Within r2SCAN meta-GGA, a Si monovacancy in the vicinity of the Si0.75Ge0.25(001)/SiO2 interface with Si0.75Ge0.25 biaxially strained to the Si lattice parameter (z = 3.5 Å into Si0.75Ge0.25, with z = 0 at interface 1) (remark: one site in one model; shallow levels aren't counted; a nearby site is lower; a lower state of another sort isn't counted; includes a wider rearrangement of the stack) is found to have a stable charge with the Fermi level at the VBM of Si0.75Ge0.25 of 0.00 e and a stable charge with the Fermi level at the CBM of Si0.75Ge0.25 of -2 e.